Simulation summary

r2SCAN+rVV10 run on B2 HfRh finished: density = 13.71 g/cm³, energy above competing phases = 67 meV/atom, cohesive energy = 7.13 eV/atom, states at Fermi level = 0.86 per eV per atom
r2SCAN+rVV10 run on Bi₃In₄S₁₀ [P1̄, no. 2] finished: bulk modulus = 54 GPa
DFT-r2SCAN run on zinc cyanamide [I4̄2d, no. 122] finished: formation energy = -0.15 eV/atom
DFT-r2SCAN run on Hf8CN4 [R-3m] finished: shear modulus = 104 GPa, Young's modulus = 267 GPa
DFT-HSE06 run on AlCdSbTe [R3m, no. 160] finished: calculated least direct gap = 1.70 eV, calculated band gap with spin-orbit coupling = 1.45 eV, density = 5.05 g/cm³, energy above competing phases = 21 meV/atom
r2SCAN+U run on CoIn11Mo12O48 [Cm] finished: density = 6.23 g/cm³, energy above competing phases = 17 meV/atom
r2SCAN+rVV10 run on AgZnB4C16N16 [C2/m], (112) surface finished: ionization energy = 8.71 eV
r2SCAN+U run on Mn₂Na₂O₇Si₂ [P2₁/c, no. 14] finished: formation energy = -2.58 eV/atom
r2SCAN+D4 run on SbSe₄Te [P2/m, no. 10], elements: metals finished: energy of the cheapest swap of two unlike atoms = 0.01 eV
DFT-r2SCAN run on MgHgS2 [P-4m2] (remark: no self-trapped carrier was found) finished: hole self-trapping energy = 0.00 eV
DFT-r2SCAN run on LiRh2Al [Fm-3m] finished: bulk modulus = 164 GPa
DFT-r2SCAN run on Ba₂IrO₅ [Pnma, no. 62] finished: largest atomic moment = 1.02 μB, magnetisation = 0.00 T, lead of parallel spins over the best other order = -61 meV per magnetic atom
r2SCAN+rVV10 run on AgRbS₄Y₂ [Cmcm, no. 63] finished: formation energy = -1.86 eV/atom
DFT-r2SCAN run on C₂ReY₂ [Pnma, no. 62] finished: volume = 16.6 Å³/atom
DFT-r2SCAN run on (100)-oriented rock-salt barium monoxide surface [Fm3̄m, no. 225] finished: adsorption energy of whole H2 in r2SCAN = -0.09 eV
r2SCAN+rVV10 run on (021)-oriented Bi₈Ga₁₅P₈Ti surface [C2, no. 5] finished: surface energy = 0.74 J/m2
DFT-r2SCAN run on CuPd₆Te [C2/m, no. 12] finished: formation energy = -0.16 eV/atom
DFT-PBEsol run on titanium aluminum carbide 312 [P6₃/mmc, no. 194] finished: formation energy = -0.83 eV/atom
DFT-r2SCAN run on HgS₃Sn [P2₁/m, no. 11], neutral missing Hg atom, μ_Hg at the Hg-rich limit finished: formation energy = 2.00 eV
HSE06 with spin-orbit coupling where it matters, averaged at 300 K, over all directions run on P₂Ru₂Th [Pnma, no. 62] finished: mean hole mass in HSE06 = 0.77 mₑ
DFT-HSE06 run on AgInMg₂Se₄ [Cm, no. 8] finished: calculated band gap = 1.14 eV
r2SCAN+rVV10 run on (001)-oriented Ag₃BiSe₄ surface [I4̄2m, no. 121] finished: work function = 5.58 eV
DFT-r2SCAN run on AsRhSe [P2₁3, no. 198] finished: shear modulus = 92 GPa, Young's modulus = 228 GPa
r2SCAN+rVV10 run on (403̄)-oriented Nb₂PtTe₆ surface [C2/m, no. 12] finished: surface energy = 0.29 J/m2
DFT-PBEsol run on iridium trioxide [R3̄c, no. 167] finished: shear modulus = 95 GPa, Young's modulus = 226 GPa
RPBE run on ZrMoSi [Pnma], (101) surface (remark: on (101), with the saddle 0.42 eV below the gas) finished: barrier to splitting gaseous N2 in RPBE = 0.00 eV
DFT-HSE06 run on NiGa7(BF4)8 [P1] finished: calculated least direct gap = 2.71 eV
DFT-r2SCAN run on O₅Y₂Zr [Pnma, no. 62] finished: formation energy = -3.82 eV/atom
r2SCAN+rVV10 run on Mn₇N₂Zn [P4/mmm, no. 123] (remark: the magnetic order is undecided) finished: largest atomic moment = 3.84 μB, magnetisation = 1.12 T, size of the spin polarisation at Fermi level = 39 %, lead of parallel spins over the best other order = -124 meV per magnetic atom
DFT-HSE06 run on iron(II) aluminate [I4₁/amd, no. 141] finished: calculated least direct gap = 3.72 eV
DFT-PBEsol run on (131)-oriented NbRe surface [Cmmm, no. 65] finished: work function = 4.11 eV
DFT-r2SCAN run on B₂CaCo₂ [I4/mmm, no. 139] finished: formation energy = -0.35 eV/atom